Calculated properties

## LaCu10In in Pmmm, Cu-site Pd (PdCu) (site 3 of 5), 1 of 20 replaced
r2SCAN+rVV10 results
substitution energy: -0.69 eV

## LuCuIn in P31m, Lu-site Ca (CaLu), 1 of 9 replaced
optB88-vdW results
remark: doubtful: it includes the strain energy of another functional's geometry
substitution energy: 0.11 eV

## Ti4InN in P2_1/m, In-site Pb (PbIn), 1 of 4 replaced
PET-OMat-S (machine-learned potential) results
substitution energy: 0.55 eV

## YTaN2 in Pnma, Y-site La (LaY), 1 of 8 replaced
PET-OMAD-S (machine-learned potential) results
substitution energy: 1.81 eV

## Sr2PAt in R-3m, S substituting for P, 1 in 7
GGA-PBEsol results
remark: doubtful
substitution energy: -1.32 eV

## RbNaMg2Bi2 in P4mm, Mg-site Be (BeMg), 1 of 8 replaced
HSE results
remark: doubtful: it includes the strain energy of another functional's geometry
substitution energy: 1.71 eV

## Ba8Bi5Te in I-4, Bi-site Sb (SbBi) (site 2 of 2), 1 of 10 replaced
r²SCAN results
substitution energy: -0.29 eV

## B2 NiMn in Pm-3m, Mn-site Pb (PbMn), 1 of 16 replaced
vdW-DF-cx results
remark: doubtful: it includes the strain energy of another functional's geometry
substitution energy: 1.06 eV